Simulation summary

Nb₈SrO₁₄ (space group Pbam, no. 55), absolute temperature 600 K / r²SCAN / median mean free path Λ of thermal energy carriers: 7.1 nm / median v_g of heat-carrying phonons: 2.7 km s⁻¹ / median lifetime of heat-carrying phonons: 2.5 ps
RhBr₃ (space group C2/m, no. 12), absolute temperature 600 K / r2SCAN+rVV10 / median mean free path Λ of thermal energy carriers: 20 nm / median v_g of heat-carrying phonons: 1.8 km s⁻¹ / median lifetime of heat-carrying phonons: 10 ps